Calculated properties

[DFT-r2SCAN] orthorhombic Pca2_1 ZrO2 with La and Gd on 3.12% and 3.12% of the cation sites and compensating V_O on 1.56% of the O sites, zero stress, one Zr30LaGdO63 special quasirandom structure (SQS) (remark: not checked against measurements): average high-frequency dielectric constant ε_∞ = 4.98
[DFT-r2SCAN] a-InGaZnO (In:Ga:Zn = 3:1:1), O atom (neighbours Ga at 1.83 Å (which has 4 O), Zn at 1.86 Å (4 O), In at 2.04 Å (5 O); 3.11 Å from the defect) at an O vacancy (charge 0; the missing O was bonded to 1 In and 3 Zn; nearest metals In at 1.2 Å, Zn at 2.0 Å, Zn at 2.4 Å, Zn at 2.8 Å and Zn at 3.3 Å) (remark: such values missed their lab check; a learned potential made the glass): ¹⁷O C_Q = 5.09 MHz, quadrupole asymmetry parameter η = 0.26
[DFT-PBEsol] zircon-type ZrSiO4, arsenic at an interstitial site (As_i), in the energetically most favorable arrangement on its migration route (remark: a rival form or path lies close; not checked against measurements): V_rel (q = -1, E_F = VBM) = 14.4 Å^3, charge-state -1 relaxation volume, Fermi level pinned to the conduction band edge = 10.2 Å^3
[r2SCAN+rVV10//rev-vdW-DF2] atomic Mo adlayer on molybdenum (110), 1.12 nm² surface supercell (remark: not checked against measurements): mean energy of formation per adsorbate from Mo(s) at 0.9 per nm² = 1.18 eV, mean energy of formation per adsorbate from Mo(s) at 14.3 per nm² = -0.02 eV